K3HSe2O8 [C2/c]; r2SCAN; shear modulus 14 GPa; Young's modulus 35 GPa
MgFe4Al [F-43m]; r2SCAN; shear modulus 62 GPa; Young's modulus 158 GPa
Fe14ZnGe [Cmmm]; r2SCAN; shear modulus 62 GPa; Young's modulus 166 GPa
MnNi3Ge2 [P63/mmc]; r2SCAN; shear modulus 57 GPa; Young's modulus 152 GPa
ZnAlAsSe [R3m]; r2SCAN; shear modulus 38 GPa; Young's modulus 95.5 GPa
Ni4B3 [Pnma]; r2SCAN; shear modulus 118 GPa; Young's modulus 310 GPa
ScWO4 [Cmmm]; r2SCAN+U; shear modulus 102 GPa; Young's modulus 264 GPa
NdCrO3 [Pnma]; r2SCAN+U; shear modulus 100 GPa; Young's modulus 255 GPa
TaMoN [P4/nmm]; PBEsol; shear modulus 185 GPa; Young's modulus 466 GPa
NaSrAsO4 [P61]; r2SCAN; shear modulus 29 GPa; Young's modulus 74 GPa
Fe3H9S2O15 [P1]; r2SCAN+U+rVV10; shear modulus 41 GPa; Young's modulus 100 GPa
Sc4Hf3O12 [P-1]; r2SCAN; shear modulus 82 GPa; Young's modulus 217 GPa
Mn2CrSbO6 [R3]; r2SCAN+U; shear modulus 60 GPa; Young's modulus 160 GPa
Fe3GaAl2 [Pmmm]; r2SCAN; shear modulus 83 GPa; Young's modulus 208 GPa
Hf6Co8Be15 [R3m]; r2SCAN; shear modulus 80 GPa; Young's modulus 204 GPa
TbYAl [Pnma], NSP calculation; r2SCAN; shear modulus 30.4 GPa; Young's modulus 77.2 GPa